SrTiIr(1 0 0) slab (P4/nmm), 6.4-Å-thick slab | SCAN+rVV10 (remark: doubtful: it includes the strain energy of another functional's geometry) | surface energy σ 1.42 J m⁻²
W$_2$Mo$_{13}$(0 0 1) slab (P$\bar{1}$), 12.8-Å-thick slab | EAM (force field) (remark: doubtful: a label or description may not fit the structure that was computed) | surface energy σ 2.90 J m⁻²
Au$_4$In(1 0 0) slab (I4/m), 6.6-Å-thick slab | r2SCAN | surface energy σ 0.86 J m⁻²
BaAu$_2$SnS$_4$(0 1 0) slab (I222), 3.8-Å-thick slab | HISS (remark: doubtful: it includes the strain energy of another functional's geometry) | surface energy σ 0.15 J m⁻²
RhAl8 (I4/mmm), (100) surface, 8.4 Å film | HSE06 (remark: doubtful: it includes the strain energy of another functional's geometry) | surface energy σ 1.06 J m⁻²
CaMnIrGe$_2$(1 0 0) slab (I$\bar{4}$m2), 4.0-Å-thick slab | rVV10 (remark: doubtful: it includes the strain energy of another functional's geometry) | surface energy σ 1.28 J m⁻²
TiCrAlC(11$\bar{2}$0) slab (P$\bar{6}$m2), 7.3-Å-thick slab | r2SCAN+rVV10 (remark: doubtful) | surface energy σ 2.49 J m⁻²
BaAg$_2$Bi$_2$(1 0 0) slab (P4/nmm), 4.9-Å-thick slab | r2SCAN | surface energy σ 0.53 J m⁻²